Calculated properties

We ran WC on Sr2Ta2O7 (C2/m, no. 12) (on the lattice of Sr2Bi2O7) and found that its computed band gap is 4.2 eV. When unstrained Sr2Ta2O7 (Cmcm) is measured, the band gap is 4.6 eV (powder).
When B5PAs3Sb (R3m) (+1% biaxial strain in the (0001) plane, other dimensions held) is calculated with HSE06, the computed band gap is 1.2 eV.